{"formula": "Hf₃MgN₄", "sg": "#221", "case": "Ne interstitial (Neᵢ)", "xc": "r²SCAN", "binding energy of an extra neon atom to the host lattice [eV]": -7.19, "lattice volume expansion due to a single neon interstitial [Å3]": 12.4, "net cell magnetic moment change ΔM for one added Ne atom [μ_B]": 0.00}
{"formula": "columbite-type V₂ZnO₆", "case": "(010) surface", "xc": "r²SCAN", "ionization potential (IP) [eV]": 8.5}
{"formula": "Al₂Ca₃As₄", "sg": "#15", "case": "(101) surface", "xc": "r2SCAN+rVV10", "surface formation energy [J m-2]": 0.7}
{"formula": "TiGeO₄", "sg": "#65", "case": "Cr at the Ti position (Cr(Ti))", "xc": "r2SCAN, against HSE06's band edges", "donor ionization energy [eV]": 2.04, "E_A − E_V [eV]": 1.61, "ionisation energy of the defect's deepest level with respect to the closer band edge [eV]": 1.29}
{"formula": "CaSiN", "sg": "#164", "xc": "r²SCAN", "ΔH_f [eV/atom]": -0.9}
{"formula": "brannerite-type V₂CdO₆", "xc": "r²SCAN", "modulus of rigidity (G) [GPa]": 45, "elastic modulus (E) [GPa]": 114}
{"formula": "Be₂ZnTe₃", "sg": "#9", "case": "(010) surface", "xc": "RPBE", "DFT (RPBE) adsorption energy for H* [eV]": 1.21}
{"formula": "V₂GaO₄", "sg": "#141", "xc": "r2SCAN+U", "mass density [g/cm3]": 5.32, "formation energy ΔE_cp relative to the most competing phases [meV/atom]": -44, "D(E_F) [per eV per atom]": 0.13}
{"formula": "Ni₇Mo₉P₆", "sg": "#2", "case": "(001) surface", "xc": "r²SCAN", "E_ads(H) from r2SCAN [eV]": -0.939, "r²SCAN adsorption energy of CO [eV]": -2.28, "atomic hydrogen adsorption energy minus CO adsorption energy from the r²SCAN meta-GGA [eV]": 1.34}
{"formula": "InMgCuTe₃", "sg": "#8", "xc": "r2SCAN+rVV10", "ΔH_f [eV/atom]": -0.5}
{"formula": "Cr₇P₆O₂₄", "sg": "#2", "xc": "r2SCAN+U", "mass density [g/cm3]": 3.83, "formation energy ΔE_cp relative to the most competing phases [meV/atom]": 9}
{"formula": "Cd₂OTe", "sg": "#122", "case": "Sn at the Cd position (Sn(Cd))", "xc": "a hydrogen-like model (on r2SCAN's band mass)", "remark": "a hydrogen-like estimate", "donor level below the CBM (HSE06) [eV]": 0.00, "deepest defect level from the nearest band edge (HSE06) [eV]": 0.02}